Calculated properties

formula  space group  method  density of states within about 0.2 eV of the Fermi energy [states/eV per atom]
Ni2IrPtCu2Al2  P-4m2  PBEsol  0.582